Simulation summary

With HSE06+D3(BJ), we obtain for a Se vacancy decorated with O near the amorphous Al2O3/monolayer WSe2 interface (interface 1, 1.6 Å deep in the monolayer WSe2) (remark: one site in one model; includes a wider rearrangement of the stack; not checked against measurements) a passivation energy with atoms taken from or released to O2 molecules, EF at mid-gap of 1L WSe2 (negative exothermic) of -4.54 eV and a passivation reaction energy (negative if exothermic) from H2O, releasing H2 (Fermi level at mid-gap of monolayer WSe2) of -1.92 eV.